LAK ΔSCF on r²SCAN geometries predicts that an In atom (with a share of the trapped electrons; neighbours O at 2.12, 2.15, 2.18 and 2.32 Å; nearest metal Ga at 2.81 Å; 1.89 Å from the defect) at an O vacancy (charge 0; the missing O was bonded to 1 In and 2 Ga; nearest metals Ga at 1.5 Å, In at 1.9 Å, Ga at 2.7 Å, Zn at 3.2 Å and Zn at 3.3 Å) in a-InGaZnO4 (low density, 4.75 g/cc) (remark: not checked against measurements; a learned potential made the glass) has a core-level In 3d binding-energy shift (relative to its element's mean in the defect-free film) of -0.27 eV.

LAK ΔSCF on r²SCAN geometries gives an In atom (neighbours O at 2.05, 2.13, 2.19 and 2.26 Å; H at 1.82 Å; nearest metal In at 3.03 Å; 1.82 Å from the defect) at an O vacancy holding one H (charge +1; as H on metal; the missing O was bonded to 3 In and 1 Ga; nearest metals In at 2.0 Å, In at 2.2 Å, In at 2.3 Å, Ga at 2.8 Å and Zn at 3.2 Å) in amorphous In-Ga-Zn oxide (In:Ga:Zn = 3:1:2) (remark: not checked against measurements; a learned potential made the glass; without the cell's charged background, about 0.2 eV higher per unit of positive charge) a core-level In 3d binding-energy shift (relative to its element's mean in the defect-free film) of 0.46 eV.

LAK ΔSCF on r²SCAN geometries predicts that an In atom (with a share of the trapped electrons; neighbours O at 2.13, 2.13 and 2.14 Å; nearest metal Zn at 2.92 Å; 2.63 Å from the defect) at an O vacancy holding one H (charge -1; as H on metal; the missing O was bonded to 4 In; nearest metals In at 2.2 Å, In at 2.4 Å, In at 2.5 Å, In at 2.6 Å and In at 2.6 Å) in amorphous In-Ga-Zn-O (In:Ga:Zn = 10:1:1) (remark: not checked against measurements; a learned potential made the glass; it may ionize in a larger cell; metals trap two of the electrons, and in HSE06 such forms are almost never as stable as charge +1; without the cell's charged background, about 0.2 eV higher per unit of positive charge) has a core-level In 3d binding-energy shift (relative to its element's mean in the defect-free film) of -0.18 eV.

LAK ΔSCF on r²SCAN geometries gives an In atom (neighbours O at 2.08, 2.18, 2.27, 2.30, 2.50 and 2.60 Å; H at 1.84 Å; nearest metal Ga at 3.06 Å; 1.84 Å from the defect) at an O vacancy holding one H (charge -1; as H on metal; the missing O was bonded to 2 In and 1 Ga; nearest metals In at 1.9 Å, In at 2.1 Å, Ga at 2.9 Å, In at 3.1 Å and Ga at 3.2 Å) in amorphous In-Ga-Zn-O (In:Ga:Zn = 4:2:3) (remark: not checked against measurements; a learned potential made the glass; it may ionize in a larger cell; metals trap two of the electrons, and in HSE06 such forms are almost never as stable as charge +1; includes a lasting rearrangement of the glass; without the cell's charged background, about 0.2 eV higher per unit of positive charge) a core-level In 3d binding-energy shift (relative to its element's mean in the defect-free film) of 0.30 eV.

r²SCAN ΔSCF predicts that an In atom (neighbours O at 2.06, 2.17, 2.22 and 2.34 Å; H at 1.93 and 1.94 Å; nearest metal In at 2.88 Å; 1.93 Å from the defect) at an O vacancy holding two H (charge 0; as two H on metals; the missing O was bonded to 2 In and 2 Zn; nearest metals In at 2.2 Å, In at 2.2 Å, Zn at 2.6 Å, Zn at 3.1 Å and In at 3.7 Å) in amorphous In-Ga-Zn oxide (In:Ga:Zn = 2:1:2) (remark: not checked against measurements; a learned potential made the glass) has a core-level In 3d binding-energy shift (relative to its element's mean in the defect-free film) of -0.35 eV.

HSE06 ΔSCF on r²SCAN geometries gives an In atom (with a share of the trapped electrons; neighbours O at 2.09, 2.16, 2.24 and 2.26 Å; nearest metal In at 3.11 Å; 2.04 Å from the defect) at an O vacancy (charge 0; the missing O was bonded to 3 In; nearest metals In at 1.7 Å, In at 2.0 Å, In at 2.6 Å, In at 3.8 Å and In at 3.8 Å) in amorphous In2O3 (remark: not checked against measurements; a learned potential made the glass; it may ionize in a larger cell) a core-level In 3d binding-energy shift (relative to its element's mean in the defect-free film) of -0.36 eV.

r²SCAN ΔSCF gives a metal with a share of the trapped electrons at interstitial H (charge -1; with two electrons trapped on metals) in amorphous In-Ga-Zn-O (In:Ga:Zn = 1:3:2) (remark: not checked against measurements; a learned potential made the glass; without the cell's charged background, about 0.2 eV higher per unit of positive charge; some sites may ionize in a larger cell; some sites include a lasting rearrangement of the glass; most sites are probably less stable than at charge +1) a core-level In 3d binding-energy shift (relative to its element's mean in the defect-free film, mean over 14 sites where that is In) of -0.55 eV, a core-level In 3d binding-energy shift (relative to its element's mean in the defect-free film, lowest of 14 sites where that is In) of -0.90 eV, a core-level In 3d binding-energy shift (relative to its element's mean in the defect-free film, highest of 14 sites where that is In) of -0.22 eV, a core-level In 3d binding-energy shift (relative to its element's mean in the defect-free film, mean over the 5 sites where it's bonded to 3 O) of -0.65 eV and a core-level In 3d binding-energy shift (relative to its element's mean in the defect-free film, mean over the 6 sites where it's bonded to 4 O) of -0.43 eV.

LAK ΔSCF on r²SCAN geometries predicts that an In atom (neighbours O at 2.12, 2.14, 2.15, 2.21, 2.22 and 2.35 Å; nearest metal Ga at 2.90 Å) in amorphous In-Ga-Zn-O (In:Ga:Zn = 3:1:1) (quenched structure 1, no defects) (remark: not checked against measurements; a learned potential made the glass) has a core-level In 3d binding-energy shift (relative to its element's mean in the defect-free film) of 0.15 eV.